Computed values

| Compound | Symmetry | Functional | Second-order elastic constant C13 [GPa] | Second-order elastic constant C33 [GPa] | Second-order elastic constant C44 [GPa] | Polycrystalline Poisson's ratio ν (Hill average) | Isotropic aggregate V_P [km s⁻¹] | Shear sound speed (polycrystalline) [km s⁻¹] |
|---|---|---|---|---|---|---|---|---|
| Cu2Th | P6/mmm | GGA-PBEsol | 78.97 | 121.9 | 36.39 | 0.342 | 3.825 | 1.873 |